DFT results

SnSiO4 (space group C2) was studied in MACE-MPA-0 (machine-learned potential), where its volume per atom equals 18.8 Å³ per atom.
Within GFN1-xTB (tight binding), Mo₂WNbS₈ (space group Imm2) (remark: doubtful: it relaxed to a cell whose proportions differ from the given one's by over 8%) is found to have a volume per atom of 17.1 Å³ per atom.
Within PET-OMat-S (machine-learned potential), Zr₃HfO₈ (space group Amm2) (+0.5% biaxial strain in the (010) plane) is found to have a volume per atom of 11.5 Å³ per atom.
Hg₆S₃Se₂Te (space group P3m1) was studied in rev-vdW-DF2, where its volume per atom equals 29.7 Å³ per atom.